Ca3Ga2Si3O12 garnet(100) slab, top layer half a plane of CaSi, then 2 O | r2SCAN | mean surface energy: 1.69 J/m² | mean tensile surface stress averaged over directions: 0.2 N/m
Y6RhSb2 in P-62m, (0001) surface, ending in Y3Rh over Y3Sb2 and, on the other side, ending in Y3Sb2 over Y3Rh | r2SCAN+rVV10 | mean surface energy: 1.29 J/m² | mean tensile surface stress averaged over directions: 1.2 N/m
Sc3ZrAl8(0001) slab in R3m, top layer Sc, then Al, Sc, 3 Al and Zr and, on the other side, top layer 3 Al, then Sc, Al and Zr | r2SCAN | mean surface energy: 1.47 J/m² | mean tensile surface stress averaged over directions: 1.7 N/m
ordered VW0.25Mo0.75(011) slab in Pmmm, top layer VMo, then VMo and VW and, on the other side, top layer VMo, then VW | r2SCAN | mean surface energy: 3.25 J/m² | mean tensile surface stress averaged over directions: 2.7 N/m
CuIn3As2Se2(101) slab in P-4m2, top layer As, then In and As and, on the other side, top layer Cu, then Se | r2SCAN+rVV10 | mean surface energy: 0.81 J/m² | mean tensile surface stress averaged over directions: 0.5 N/m
ZrNi4Sn(111) slab in F-43m, top layer Sn, then Ni and, on the other side, top layer 3 Ni, then Zr | r2SCAN | mean surface energy: 1.65 J/m² | mean tensile surface stress averaged over directions: 1.9 N/m
L12 CoPt3(110) slab, top layer CoPt, then 2 Pt and, on the other side, top layer 2 Pt, then CoPt | r2SCAN | mean surface energy: 2.15 J/m² | mean tensile surface stress averaged over directions: 2.0 N/m
Zr3Ti2Ga3(10-11) slab in P63/mcm, top layer 2 Zr, then TiGa and, on the other side, top layer TiGa, then ZrGa | r2SCAN | mean surface energy: 2.02 J/m² | mean tensile surface stress averaged over directions: 0.9 N/m
Ti3Sn(100) slab in Pm-3m, top layer 2 Ti, then TiSn and, on the other side, top layer TiSn, then 2 Ti | r2SCAN | mean surface energy: 1.65 J/m² | mean tensile surface stress averaged over directions: 2.3 N/m
ZnCr2Te4(100) slab in Fd-3m, top layer 2 Te, then 2 Cr and, on the other side, top layer Zn, then 2 Te | r2SCAN+rVV10 | mean surface energy: 0.66 J/m² | mean tensile surface stress averaged over directions: 0.4 N/m
Mg3MnNi2(111) slab in Fd-3m, top layer Mn, then 3 Mg and, on the other side, top layer 3 Mg, then 3 Ni | r2SCAN | mean surface energy: 1.18 J/m² | mean tensile surface stress averaged over directions: 0.8 N/m
NiSbTe(011) slab in Pmn21, top layer Te, then Sb and, on the other side, top layer Sb, then 2 Ni | r2SCAN | mean surface energy: 0.56 J/m² | mean tensile surface stress averaged over directions: 1.5 N/m
In2GeSe(101) slab in I-42d, top layer half a plane of In, then Ge and, on the other side, top layer half a plane of In, then Se | r2SCAN+rVV10 | mean surface energy: 0.70 J/m² | mean tensile surface stress averaged over directions: 0.9 N/m
Ag2HgGeSe3S in Cm, (110) surface, ending in half a plane of Hg over Se | r2SCAN+rVV10 | mean surface energy: 0.39 J/m² | mean tensile surface stress averaged over directions: 0.1 N/m
Ho3Ru2Ge3 in Cmcm, (001) surface, ending in Ho over Ru and, on the other side, ending in HoGe over Ho | r2SCAN | mean surface energy: 1.42 J/m² | mean tensile surface stress averaged over directions: 1.1 N/m
ScGe2TaO8(321) slab in I-4m2, top layer O, then Ge and, on the other side, top layer GeO, then O | r2SCAN | mean surface energy: 1.43 J/m² | mean tensile surface stress averaged over directions: -0.8 N/m
spinel Ge3N4(111) slab, top layer Ge, then Ge and 4 N and, on the other side, top layer Ge, then 4 N | r2SCAN | mean surface energy: 2.66 J/m² | mean tensile surface stress averaged over directions: -1.6 N/m
YRu4P12 in Im-3, (211) surface, ending in P over YRu (out of YRu2) and P and, on the other side, ending in Ru (out of YRu2) over P | r2SCAN | mean surface energy: 1.64 J/m² | mean tensile surface stress averaged over directions: -0.6 N/m
Ba3VO5(101) slab in I4/mcm, top layer half a plane of O, then O and Ba | r2SCAN+U | mean surface energy: 0.64 J/m² | filled surface states above valence top: 0.21 eV | mean tensile surface stress averaged over directions: 0.1 N/m
Ca2CoRhO6 in P-1, (010) surface, ending in Ca over O and, on the other side, ending in O over Rh | r2SCAN | mean surface energy: 1.42 J/m² | mean tensile surface stress averaged over directions: 0.0 N/m
Ba3Hf2TiO9(01-11) slab in P-3m1, top layer Ba3O3, then Hf2TiO6 and, on the other side, top layer Hf2TiO6, then Ba3O3 | r2SCAN | mean surface energy: 1.19 J/m² | filled surface states above valence top: 1.01 eV | mean tensile surface stress averaged over directions: 2.1 N/m
MnFeB2(001) slab in P21/m, top layer Mn, then B and, on the other side, top layer Fe, then B | r2SCAN | mean surface energy: 2.94 J/m² | mean tensile surface stress averaged over directions: 0.2 N/m
TaFeB in P-62m, (10-10) surface, ending in Fe over B and, on the other side, ending in TaFeB over Fe | r2SCAN | mean surface energy: 3.49 J/m² | mean tensile surface stress averaged over directions: 3.1 N/m
SrLaPd4(111) slab in F-43m, top layer half a plane of Sr, then 3 Pd and, on the other side, top layer half a plane of Sr, then Pd | r2SCAN | mean surface energy: 1.04 J/m² | mean tensile surface stress averaged over directions: 1.9 N/m